First-principles data

Crystal	Symmetry	Case	Method	Remark	Isotropic component of the germanium-73 hyperfine tensor [MHz]	⁷³Ge axial hyperfine parameter b (defined by A∥ = a + 2b) [MHz]
alpha-quartz GeO2	P3121	Hf on Ge's site next to a vacancy of O, charge +1, spin 1/2, about C1 symmetry, nucleus: Ge with 4 O at 1.73 to 1.75 Å, 3.19 Å from the atom with the most spin	DD-PBE0 on HSE06 geometries	this charge is never the stable one; the isotropic part lacks core polarization	-22.8	-1.13
diamond-cubic Ge	Fd-3m	H-vacancy pair (H_{i}–v_{Ge}), at the measured lattice, charge 0, spin 1/2, about Cs symmetry, nucleus: Ge with 3 Ge at 2.46 to 2.48 Å and 1 H at 2.75 Å, with the most spin	r2SCAN on HSE06 geometries	probably depends on the cell's size; sensitive to the k-mesh; rough, as it's sensitive to the k-mesh; the isotropic part lacks core polarization	-149	-14.4